Formula  Space group  System  Method  (0001) out-of-plane strain [%]
Sn4GeS3Te2  R3m  +0.5% biaxial strain in the (0001) plane  PBE  -0.636